DFT results

[DFT (PBEsol)] Ag2SnSiTe4 (#1), +3% uniaxial strain along [010]: atomic volume = 30.1 Å^3/atom
[r2SCAN meta-GGA] MgPb4S2Se3 (#160): m_h* (harmonic average over directions) = 0.831 m_0
[DFT (PBEsol)] CrRu2 (#12), -1.2% biaxial strain in the (001) plane: atomic volume = 12.5 Å^3/atom
[SevenNet-0 (machine-learned potential)] AlCu7 (#10): formation energy = -0.07 eV/atom
[HSE06 hybrid DFT] V7AlN2 (Fm-3m): shear modulus (VRH average) = 70.10 GPa, E_VRH = 192.1 GPa, elastic modulus C11 = 339.8 GPa, elastic modulus C12 = 199.6 GPa, elastic modulus C44 = 70.08 GPa, ν_VRH = 0.370
[PET-OMat-S (machine-learned potential)] PbGe2S3 (#11) (remark: doubtful: it relaxed to a cell whose proportions differ from the given one's by over 8%; without LO-TO splitting): highest Γ-point phonon frequency = 283 1/cm
[r2SCAN meta-GGA] CuCAsS (R3m): formation energy = 0.65 eV/atom
[HSE06 hybrid DFT] Pt3Cu2 (R-3m): bulk modulus B_0 = 213 GPa